DFT results

WGeSi (I4mm), (100) surface, 4.9 Å film by DFT (PBE) → work function 4.83 eV
RhMnS4 (P21/c), (010) surface, 8.2 Å film by vdW-DF-C09 (remark: doubtful) → density of states within about 0.2 eV of the Fermi level 0.417 states/eV per atom